Computed values

Formula & Case & Functional & Remark & Formation energy shift for q = -2 at EF = EV under +2% in-plane biaxial strain on (001), energetically preferred orientation [meV] \\
\hline
Ge & (Al_{Ge}–Fᵢ) defect complex, most stable configuration of each charge state & HSE06 & a charge isn't stable at this strain & -489 \\